First-principles data

a half-Heusler lithium zinc arsenide(110) slab in F-43m, no. 216 (slab thickness = 16.6 Å) was studied in PBEsol+U, where its CBM depth below vacuum equals 3.23 eV.